Computed values

[r²SCAN] ZnZr6N4(130) (Cmcm): work function = 3.19 eV
[r²SCAN] Sc3Si(120) (P4_2/n): work function = 3.35 eV
[r²SCAN] Sr2Pd4Zn5 (Fmmm), (130) surface: work function = 3.34 eV
[r2SCAN+rVV10] tetragonal tungsten silicide(001): work function = 4.65 eV [measured: WSi2 (I4/mmm): work function = 4.7 eV (approximate mid-value of reported values)]
[r2SCAN+rVV10] PrGeBi(021) (Cmcm): work function = 4.30 eV
[r²SCAN] Ta4GaB(110) (P4/mcc): work function = 4.03 eV
[r2SCAN+rVV10] AuGeTe(100) (P2_13): work function = 4.72 eV
[r2SCAN+rVV10] Pr3SiS2 (Immm), (010) surface: work function = 2.92 eV
[r²SCAN] Mg2Rh3In (Cmmm), (151) surface: work function = 4.30 eV
[r2SCAN+rVV10] Pb5Bi4(11-1) (C2/m): work function = 3.86 eV
[r²SCAN] Mg2ZrIr3(11-20) (P-3m1): work function = 4.41 eV
[r²SCAN] Fe4Zn5 (I4/mmm), (100) surface: work function = 3.79 eV
[r²SCAN] Fe3AlGe(10-11) (R-3m): work function = 4.51 eV
[PBEsol] Ti2Ni3Si (P63/mmc), (10-10) surface, no spin: work function = 4.26 eV
[r²SCAN] ZrVTc2(100) (Fm-3m): work function = 3.70 eV
[r²SCAN] Pt5Cd(001) (P4/mmm): work function = 3.44 eV
[r²SCAN] Fe8N (I4/mmm), (101) surface: work function = 5.02 eV
[r²SCAN] Th3Ga2 (P4/mbm), (211) surface: work function = 3.34 eV
[r²SCAN] Ba3Ni2O7(001) (I4/mmm): work function = 3.03 eV
[r2SCAN+rVV10] Ca2ScO3(103) (Immm): work function = 3.24 eV
[r²SCAN] Sc2AlH2(0001) (P-3m1): work function = 2.94 eV
[r2SCAN+rVV10] gadolinium tritelluride (GdTe3) (Cmcm), (010) face: work function = 5.00 eV
[r²SCAN] Mo5Mn6Si8(001) (Pnma): work function = 4.53 eV
[r²SCAN] Ta3Co(211) (Pm-3n): work function = 4.04 eV
[r²SCAN] Pt4Cu3Si(112) (I4/mmm): work function = 4.91 eV
[r²SCAN] LaPdIn2(170) (Cmcm): work function = 3.29 eV
[LDA] Sc4HfN4(10-14) (R-3m): work function = 2.82 eV
[r2SCAN+rVV10] A15 Nb3Sn (Pm-3n), (111) surface: work function = 4.01 eV
[PBEsol] Ti2CuGa(311) (P4/mmm): work function = 4.01 eV
[r²SCAN] Nb5Si3B(11-22) (P6_3/mcm): work function = 4.20 eV
[r²SCAN] Nb4CuSi(211) (P4/mcc): work function = 4.23 eV
[r²SCAN] Zr2Ta3Ge4(11-1) (P2_1/c): work function = 4.63 eV